Calculations on the (1 0 0) surface plane of Ni<sub>3</sub>Sn (space group I4/mmm) (7.5 Å film) with DFT-r2SCAN yield a γ<sub>surf</sub> of 1.9 J/m^2.
Calculations on Pd substituting for Ir (next to 12 Ir) in MoIr7 (space group Fm-3m) (1 in 28) with DFT-r2SCAN yield a DOS near E<sub>F</sub> (about ±0.4 eV) of 0.764 states/eV per atom.
With OFR2, we obtain for the (1 0 0) surface plane of LaAu<sub>2</sub>ZnGa (space group I-4m2) (8.6 Å film) (remark: doubtful: it includes the strain energy of another functional's geometry) a γ<sub>surf</sub> of 1.1 J/m^2.
With MS1, we obtain for the (0 0 1) surface plane of NbPtAu (space group Cmcm) (6.9 Å film) a work function Φ of 4.9 eV.